Simulation summary

YReFe2B2 [R-3m, rhombohedral]; r2SCAN; relative gain in the moments on expanding the lattice by 1% in volume: 0.92 %
Fe2Co3Sn [P-3m1, trigonal]; r2SCAN; relative gain in the moments on expanding the lattice by 1% in volume: 0.28 %
Fe9Co4 [I4/m, tetragonal]; r2SCAN; relative gain in the moments on expanding the lattice by 1% in volume: 0.44 %